DFT results

formula & symmetry & theory & calculated least direct gap [eV] \\
\hline
ilmenite-type NaMgCl₃ & - & DFT-HSE06 & 6.87 \\
KSrSb & P6₃/mmc & DFT-HSE06 & 1.12 \\